orthorhombic TiGeSi2O8 (space group Immm), -1.6% (001) biaxial strain by MACE-MPA-0 (machine-learned potential) → mean atomic volume 8.8 Å³/atom
monoclinic MgWO4, (001) plane strained biaxially by +2%, remaining dimensions unchanged by r2SCAN → energy relative to the unstrained structure 8.432 meV/atom, average in-plane stress (σ_xx + σ_yy)/2 (tensile > 0) 5.822 GPa
L12 CrPt3 (space group Pm-3m) by rVV10 → lowest optical phonon frequency at Γ (imaginary shown as negative) 113.8 cm-1
rhombohedral Al5P2AsSb2 (space group R3m) by PBEsol → mean atomic volume 24.2 Å³/atom
Ag2CuAl (space group P4mm) by PBEsol → direction-averaged ρλ 9.864 10⁻¹⁶ Ω m², basal-plane ρλ 9.356 10⁻¹⁶ Ω m², bulk resistivity × MFP, c direction 11.07 10⁻¹⁶ Ω m², isotropic Poisson ratio (VRH) 0.366, longitudinal sound velocity v_l (polycrystalline) 4.506 km/s, transverse elastic wave velocity in the polycrystal 2.069 km/s
cubic RaZrO3 (space group Pm-3m) by HSE06 (remark: doubtful: it includes the strain energy of another functional's geometry) → formation enthalpy -3.33 eV/atom
monoclinic Ti2CuAl3 (space group P2/m) by r2SCAN → cell parameter a 3.865 Å, cell length b 3.864 Å, c lattice constant 6.344 Å, mass density 4.420 g/cm^3, mean NN distance 2.733 Å, average bond length from Cu to its 12 closest atoms 2.755 Å
B1 AlN, external pressure of 20 GPa by GLLB-SC → theoretical bandgap energy 8.20 eV [observed: AlN (wurtzite, P63mc) at ambient pressure: band gap 6.2 eV (298 K)]
TaRu2 (space group I4/mmm) by RPA@r²SCAN → formation enthalpy -0.07 eV/atom
trigonal Al3PAs2 (space group P3m1), [1-100] axis strained uniaxially by -1% by GFN1-xTB (tight binding) → energy relative to the unstrained structure 0.582 meV/atom, uniaxial normal stress (compression negative) -0.865 GPa
orthorhombic WAl2 (space group Cmcm) by r²SCAN+rVV10+SOC → average DOS within approximately ±0.2 eV of the Fermi level 0.244 states/eV per atom
orthorhombic NbP (space group Cmcm) by vdW-DF3-opt2 → mean atomic volume 15.3 Å³/atom
Pb5S2Se3 (space group R3m) by TM → mean atomic volume 34.8 Å³/atom
orthorhombic Al2O3 (space group Cmc2_1), (001) plane strained biaxially by +3%, remaining dimensions unchanged by PBEsol → theoretical direct band gap 3.837 eV [observed: unstrained Al2O3 (α, corundum, R-3c): band gap 8.75 eV]
monoclinic Bi2O2S (space group C2/c) by r2SCAN → mean atomic volume 19.4 Å³/atom
orthorhombic MnPt5 (space group Cmmm), (010) plane strained biaxially by +2%, remaining dimensions unchanged by PET-OMat-S (machine-learned potential) (remark: without LO-TO splitting) → top zone-centre optical mode 182 cm-1
LaCuO2 (space group P63/mmc) by HSE06 → theoretical direct band gap 4.000 eV
rhombohedral Ca2Co3Au (space group R-3m) by AM05 → net magnetic moment μ 0.60 μB/atom
tetragonal ScIr2Ga2 (space group I4/mmm) by MACE-MPA-0 (machine-learned potential) → shear modulus (VRH average) 38.66 GPa, VRH Young's modulus 106.3 GPa, elastic constant C11 173.7 GPa, elastic constant C12 118.6 GPa, elastic constant C13 119.3 GPa, elastic constant C33 213.6 GPa
tetragonal Au2ZnCl4 (space group I-42m) by HSE06 → electron effective mass 0.34 m_e
cubic MnPt2Ga (space group Fm-3m) by OFR2 → mean atomic volume 14.5 Å³/atom
CuAl2-type AgIn2, -1% (001) biaxial strain by HSE06 → average DOS within approximately ±0.2 eV of the Fermi level 0.343 states/eV per atom, average in-plane stress (σ_xx + σ_yy)/2 (tensile > 0) -0.512 GPa
BeCN2 (space group I-42d), at 12 GPa by HSE06 → theoretical bandgap energy 5.54 eV
RbScCdF6 (space group P312) by mBEEF → mean atomic volume 19.0 Å³/atom
alpha-Ga2O3 by r2SCAN → theoretical direct band gap 3.807 eV [observed: smallest direct gap 5.32 eV (corundum)]
orthorhombic V2MoO8 (space group Cmm2), +2% [100] uniaxial strain, lateral dimensions fixed by PBEsol (remark: without LO-TO splitting) → top zone-centre optical mode 967 cm-1
hexagonal Nb2BSb (space group P6_3/mmc) by PBEsol → phonon-limited basal-plane resistivity at room temperature 33.94 μΩ-cm, phonon contribution to the c-axis resistivity at room temperature 12.86 μΩ-cm, total EPC strength λ 0.279, 300 K electron mean free path 9.187 nm
tetragonal RuRh2Al3 (space group P4/mmm) by r2SCAN → average DOS within approximately ±0.2 eV of the Fermi level 0.252 states/eV per atom
tetragonal Ti2AlRh (space group P4/mmm) by r2SCAN → average DOS within approximately ±0.2 eV of the Fermi level 1.023 states/eV per atom, mean Fermi speed 3.350 10⁵ m/s
tetragonal GaAl4N5 (space group I-4) by DD-PBE0 → theoretical direct band gap 5.482 eV
monoclinic RbK2TlCl4 (space group P2/m) by r2SCAN → ε(0) 7.8
Mg5ZnO6 (space group P-6m2), +2% biaxial strain in the (11-20) plane by PBEsol+D3(BJ) → theoretical bandgap energy 2.60 eV